DFT results

compound	space group	case	method	remark	result
WMo2Ge6	Immm	(010)-oriented surface, 4.1 Å film	r²SCAN+SOC	-	density of electronic states g(E) within roughly 0.2 eV on either side of the Fermi level 1.068 states/eV per atom
SrCrF4	I4/mcm	neutral native Sr interstitial, 24-atom cell	hybrid DFT (HSE06)	-	theoretical width of the largest electronic gap close to E_F 1.853 eV; theoretical HOMO-LUMO gap 1.853 eV; total magnetization of the cell 18 μB
Hf2MoSi2	P4/mbm	-	DFT (r2SCAN)	-	atomic volume 17 Å3/atom
Ba2PdSn3	Fmmm	neutral vacancy on the Pd sublattice, 24-atom cell, from the pure elements	vdW-DF2	doubtful: it includes the strain energy of another functional's geometry	formation energy E_f 1.0 eV
Cu2MoTe4	I-4	neutral Mo-on-Cu antisite defect, 35-atom cell, from the pure elements	r²SCAN+rVV10	-	formation energy E_f 1.1 eV
ScIn2CrO6	R3	-	DFT-PBEsol	-	max. atomic spin moment m_s 2.503 μB
Pb2OF2	P42/nmc	(100) surface, 8.2 Å film	DFT (LDA)	-	ionization potential 6.8 eV
Ni3Cu5	Fmmm	-	DFT (r2SCAN)	-	atomic volume 11 Å3/atom
ZrAuGe2	P4/mmm	Pd on the Au site, 1 in 8	hybrid DFT (HSE06)	-	substitutional energy -1.1 eV
Ru4Ni3	-	thin film exposing the (100) face, about 8 Å thick ({221} on the underlying cubic axes)	DFT (LDA)	-	work function Φ 4.7 eV
Ga5NPAs3	Cm	neutral H in an interstitial position, 30-atom cell, from the pure elements	r²SCAN+D4	-	formation energy E_f -0.1 eV
CsHgFCl2	P21/m	(010) surface, 11.2 Å film	sX-LDA	-	ionization potential 7.3 eV
MnBr2	P63mc	2D sheet, 2 layers	hybrid DFT (HSE06)	-	max. atomic spin moment m_s 4.552 μB
Au6Cu7	R-3m	-	DFT-PBEsol	-	elastic stiffness coefficient c33 278.7 GPa; elastic stiffness coefficient c44 19.76 GPa; isotropic Poisson ratio (VRH) 0.418; speed of sound (longitudinal, polycrystalline) 3.700 km s⁻¹; v_t (polycrystal) 1.391 km s⁻¹; Debye temperature derived from elastic moduli 195.1 K
cristobalite-type PNO	I212121	neutral vacancy on the N sublattice, 48-atom cell, from the pure elements	DFT-PBEsol	-	formation energy E_f 3.0 eV
HfCrFeAl	F-43m	Ni on the Fe site, 1 in 8	DFT-PBEsol	-	substitutional energy 0.3 eV